Computed values

DFT-PBE gives orthorhombic TiSO5 (space group Pnma) (biaxial ε∥ = -1.6%, (100) plane) a maximum distance from S to its first-shell neighbors of 1.483 Å and an out-of-plane strain normal to (100) of 1.109 %.